Calculated properties

MgCuPI (space group P4/mmm) by PBE -> density 4.851 g/cc, nearest-neighbor distance averaged over all atoms 2.741 Å, unit-cell edge length a 3.877 Å, unit cell dimension c 5.596 Å, average distance from the I site to its 6 nearest neighbors 2.760 Å
GaSc₂N₃ (space group P3m1) by TASK -> calculated band gap E_g 3.62 eV